Calculated properties

## ordered Mg0.25Zn0.75Se (space group P-43m, no. 215), tin-on-zinc substitution (SnZn), atomically ordered alloy
HSE06 results
shortest Sn–Se bond length, q = +2: 2.55 angstrom
off-center displacement of Sn (charge state +2): 0.00 angstrom
shortest Sn–Se bond length, q = +1: 2.67 angstrom
off-center displacement of Sn (charge state +1): 0.01 angstrom
shortest Sn–Se bond length, q = 0: 2.81 angstrom
off-center displacement of Sn (charge state 0): 0.04 angstrom